According to r²SCAN, Co1 Sc1 Si1 in #69 has an electronic DOS in a window of about ±0.4 eV centered on the Fermi energy of 0.692 states/eV per atom.
At the r²SCAN level, the neutral V_N defect (next to 4 Hf and 2 Ti) in Hf3 N4 Ti1 in #221 (32-atom cell) shows an electronic DOS in a window of about ±0.4 eV centered on the Fermi energy of 0.365 states/eV per atom.
According to r²SCAN+SOC, Bi substituting for Sn (site 1 of 2) in Li3Ag3Sn2 in Pmm2 (1 in 8) has an electronic DOS in a window of about ±0.4 eV centered on the Fermi energy of 0.254 states/eV per atom.
According to PBE, B2 NiMn in #221 has an electronic DOS in a window of about ±0.4 eV centered on the Fermi energy of 0.764 states/eV per atom, a spin polarization near EF of -42.58 % and a largest local spin magnetic moment μ_spin of 3.400 μ_B.
According to LDA, Nb1 S6 Sn2 in #164 has an electronic DOS in a window of about ±0.4 eV centered on the Fermi energy of 0.231 states/eV per atom.
According to r²SCAN+rVV10, MnSi2 in I4/mcm has an electronic DOS in a window of about ±0.4 eV centered on the Fermi energy of 0.524 states/eV per atom.
According to r²SCAN, the Pb_Sb defect in pyrite-type PtSb2 (12.5% Pb) has an electronic DOS in a window of about ±0.4 eV centered on the Fermi energy of 0.340 states/eV per atom.
At the PBE level, the (100) surface of PtPdSi2 in Pmn21 (5.3 Å film) shows an electronic DOS in a window of about ±0.4 eV centered on the Fermi energy of 0.440 states/eV per atom.
According to PBE, the Li_Fe defect in bcc Fe in #229 (3.12% Li) has an electronic DOS in a window of about ±0.4 eV centered on the Fermi energy of 0.953 states/eV per atom, a spin polarization near EF of 22.35 %, a total magnetization of the cell of 67.51 μ_B and a largest local spin magnetic moment μ_spin of 2.228 μ_B.
At the r²SCAN level, Zn substituting for Sn in AgCuSn in I4/mmm (10% Zn) shows an electronic DOS in a window of about ±0.4 eV centered on the Fermi energy of 0.307 states/eV per atom.
According to PBEsol, the neutral V_Na defect in Au1 Na2 in #140 (24-atom cell) has an electronic DOS in a window of about ±0.4 eV centered on the Fermi energy of 0.311 states/eV per atom.
At the PBE+rVV10L level, Pb substituting for Mo in WMoGeSi3 in P4mm (1 in 4) shows an electronic DOS in a window of about ±0.4 eV centered on the Fermi energy of 0.334 states/eV per atom.
According to PBE, the neutral Nb_W defect in Nb1 Se4 W1 in #187 (24-atom cell) (remark: doubtful) has an electronic DOS in a window of about ±0.4 eV centered on the Fermi energy of 0.525 states/eV per atom.
At the r²SCAN level, AgGa4 in Ccce shows an electronic DOS in a window of about ±0.4 eV centered on the Fermi energy of 0.329 states/eV per atom.
According to PBEsol, Ge5C3 in Pmm2 has an electronic DOS in a window of about ±0.4 eV centered on the Fermi energy of 0.112 states/eV per atom.
According to PBEsol, Al1 Co1 in #166 has an electronic DOS in a window of about ±0.4 eV centered on the Fermi energy of 0.922 states/eV per atom, a spin polarization near EF of -26.09 % and a largest local spin magnetic moment μ_spin of 0.602 μ_B.
At the PBEsol level, K substituting for Sr in SrCuO2 in Cmcm (1 in 8) shows an electronic DOS in a window of about ±0.4 eV centered on the Fermi energy of 0.165 states/eV per atom.
At the revTPSS level, the neutral B_i defect in FeSi-type AuBe (32-atom cell) shows an electronic DOS in a window of about ±0.4 eV centered on the Fermi energy of 0.152 states/eV per atom.
At the r²SCAN level, Sb substituting for Se (next to 3 W) in WSnSe4 in P-6m2 (25% Sb) (remark: doubtful: the average over energy may be far from the value at the Fermi level itself, and can even change the other way) shows an electronic DOS in a window of about ±0.4 eV centered on the Fermi energy of 0.326 states/eV per atom.
At the revPBE level, the neutral V_Ti defect in Mo1 S4 Ti1 in #187 (24-atom cell) (remark: doubtful: the cell, or its vacuum, may be too small for this result) shows an electronic DOS in a window of about ±0.4 eV centered on the Fermi energy of 0.101 states/eV per atom.
At the LDA level, the Al_Si defect (site 9 of 9) in C1 Si3 in #6 (1 in 18) shows an electronic DOS in a window of about ±0.4 eV centered on the Fermi energy of 0.124 states/eV per atom.
At the r²SCAN+rVV10 level, a neutral Ni vacancy in Fe2Ni in I4/mmm (under -0.5% of biaxial strain in the (001) plane, 27-atom cell) shows an electronic DOS in a window of about ±0.4 eV centered on the Fermi energy of 0.609 states/eV per atom, a spin polarization near EF of -53.05 %, a total magnetization of the cell of 53.2 μ_B and a largest local spin magnetic moment μ_spin of 2.721 μ_B.
According to PBEsol, titanium-site vanadium in Au4 Ti1 in #87 (25% V) has an electronic DOS in a window of about ±0.4 eV centered on the Fermi energy of 0.564 states/eV per atom, a spin polarization near EF of 29.57 %, a total magnetization of the cell of 1.976 μ_B and a largest local spin magnetic moment μ_spin of 1.929 μ_B.
At the LDA level, B4 Nb1 Zr1 in #71 shows an electronic DOS in a window of about ±0.4 eV centered on the Fermi energy of 0.244 states/eV per atom.